Formula & System & Theory & Remark & net growth per cycle (GPC) of Pt at 200 °C [atoms/nm²] & net growth per cycle (GPC) of Si at 200 °C [atoms/nm²] \\
\hline
thermal atomic layer deposition of PtSi from sequential PtCl₂(CO)₂ and SiH₂I₂ pulses on the silicon-terminated PtSi(011) surface (lattice parameters b < a < c) & doses: 10 Pa for 2 s then 100 Pa for 10 s, with 5 s purges & a mean-field microkinetic model on optB88-vdW//rev-vdW-DF2 (worse than guessing on published processes) & this model missed its lab check; growth from the precursor alone may be false; the model has no sink for the precursor's carbon, so any that stays limits growth; some by-products' volatility is assumed; saturation is unsure, as dense layers rebuild the surface; no growth of PtSi, with solid C favoured; that may be false, as this functional puts deposition too far uphill; not yet steady & 0.00 & 0.00 \\